Simulation summary

Task: estimate the rev-vdW-DF2 result for CoV (space group Pm-3m).
Answer: magnetic moment 0.92 μ_B/atom

Task: estimate the r2SCAN result for a Fe dopant on a Mn site (Fe<sub>Mn</sub>) in yttrium manganese selenide (Y<sub>2</sub>MnSe<sub>4</sub>) (space group I4<sub>1</sub>/amd, no. 141) (substitution level 1/4).
Answer: cell length a 8.184 Å, c 11.52 Å, average of the 4 shortest interatomic distances from the doping site 2.519 Å and ΔV/V (per-atom volumes) -0.648 %

Q: What does r2SCAN give for a Hf dopant on a Zr site (Hf<sub>Zr</sub>) in γ-zirconium monohydride (25% Hf-doped)?
A: The DOS near E<sub>F</sub> (about ±0.4 eV) is 0.465 states/eV per atom.

Q: What does HSE06 give for the (11-20) surface of Sr-Ca-Mg-Ga compound SrCa<sub>2</sub>Mg<sub>2</sub>Ga<sub>2</sub> (space group R-3m, no. 166) (slab thickness = 4.8 Å)?
A: The DOS near E<sub>F</sub> (about ±0.2 eV) is 0.514 states/eV per atom.